Compound  Method  Work of interfacial separation [J/m2]  Minimum interfacial distance [angstrom]  Junction contact potential [eV]
PtTe(0001)/Mo3Ge(111) stack  r2SCAN+rVV10  2.55  2.72  0.79